{"compound": "a-SiO2 (4.1 OH/nm²)", "system": "reaction [C4H10O3P]* + Mo(cht)(CO)3 → [C4H10O3P]Mo(cht)(CO)2* + CO (Mo(cht)(CO)3 = tricarbonyl(cycloheptatriene)molybdenum) at a full inhibitor layer of butylphosphonic acid (bound by BuPO3H2 + OH* → PC4H10O3* + H2O; 3.4 per nm²), lateral cell area: 1.45 nm²", "method": "rev-vdW-DF2//r2SCAN+rVV10", "remark": "not checked against measurements; a spectator ligand has slipped on or left its metal; an unconfirmed saddle; one patch of a glass that a learned potential made; the slab has a lower form", "ΔE‡ relative to the separated reactants [eV]": 1.24, "activation barrier from the adsorbed state [eV]": 1.93}
{"compound": "F-terminated m-HfO2(-111) (18.3 F nm⁻²)", "system": "ligand transfer F* + BCl3 → Cl* + BFCl2, which hands Cl to a top Hf atom (originally bonded to 5 F and 3 O; already with 2 Cl in place of as many F; already 2.8 Å from its original site), lateral cell area of 1.31 nm²", "method": "r2SCAN+rVV10", "remark": "this method missed its lab check on barriers; a higher saddle may lie on the way; other bonds change too; the saddle covers only a later part of the step; the starting surface has a lower form; the surface is metastable, as it has a lower form", "saddle-point energy relative to the separated reactants [eV]": -0.59}
{"compound": "clean tungsten (110) surface", "system": "reaction C5H13O2Si* + H2 → C5H14O2Si + H* at a full inhibitor layer of trimethoxy(propyl)silane (bound by Si(nPr)(OMe)3 → SiC5H13O2* + CH2O* + ½ H2; 2.0 per nm²), lateral cell area: 1.48 nm²", "method": "RPBE//r2SCAN+rVV10", "remark": "r2SCAN+rVV10 missed its lab check on layers' densities and losses; a higher saddle may lie on the way; the reference surface relaxed to a lower form", "ΔE‡ relative to the separated reactants [eV]": 0.40, "largest E_a from a path minimum [eV]": 0.98}
{"compound": "amorphous Si3N4, surface groups: 4.3 NH2/nm² + 4.3 NH/nm²", "system": "reaction [C5HF6O2]* + HfCl4 → Cl* + [C5HF6O2]HfCl3 at a full inhibitor layer of hexafluoroacetylacetone (enol) (bound by Hhfac + NH2* → C5HO2F6* + NH3; 1.7 per nm²), less one molecule per cell,, lateral cell area: 1.16 nm²", "method": "optB88-vdW//r2SCAN+rVV10", "remark": "not checked against measurements; from a constrained structure, not a true saddle; its edge-sharing tetrahedra may be unusually reactive; one patch of a glass that a learned potential made; other bonds change too; the slab has a lower form", "ΔE‡ relative to the separated reactants [eV]": 0.30, "activation barrier from the adsorbed state [eV]": 2.12}
{"compound": "clean ruthenium (0001) surface", "system": "reaction Ru(tmm)(CO)3 → C7H5O3Ru* + H* (by C-H scission; Ru(tmm)(CO)3 = tricarbonyl(trimethylenemethane)ruthenium) at a full inhibitor layer of methanethiol (bound by MeSH → CH3S* + ½ H2; 6.3 per nm²), less one molecule per cell,, lateral cell area: 1.57 nm²", "method": "r2SCAN+rVV10", "remark": "not checked against measurements; an unconfirmed saddle; the inhibitors move aside, over an unknown barrier", "ΔE‡ relative to the separated reactants [eV]": 0.11, "activation barrier from the adsorbed state [eV]": 0.73, "E_TS(inhibited) − E_TS(uninhibited), each at its best site [eV]": 3.74}
{"compound": "a-Al2O3 (7.2 OH/nm²)", "system": "reaction [C5H9O2]* + Mo(CO)6 → [C5H9O2]Mo(CO)5* + CO at a full inhibitor layer of pivalic acid (bound by tBuCOOH + OH* → C5H9O2* + H2O; 3.6 per nm²), lateral cell area: 1.11 nm²", "method": "HSE06-D3(BJ)//r2SCAN+rVV10", "remark": "not checked against measurements; one patch of a glass that a learned potential made; the slab has a lower form", "ΔE‡ relative to the separated reactants [eV]": 1.41, "activation barrier from the adsorbed state [eV]": 1.81, "reaction energy to the adsorbed products, relative to the separated reactants [eV]": 1.05, "energy of the separated products relative to the separated reactants [eV]": 1.21}